Computed values

(101̄0) surface of ruthenium carrying 1.1 Cl per nm² on the terrace, etch step *RuCl + *Cl → RuCl2(g) (the Ru is an adatom, and takes Cl from the terrace), 0.92 nm² cell by rev-vdW-DF2//r2SCAN+rVV10 (remark: not checked against measurements; its electronic state is in doubt; r2SCAN+rVV10's magnetism here may be an artefact; the saddle may be that of another motion) -> energy barrier 0.45 eV, reverse activation energy from the adsorbed products 0.13 eV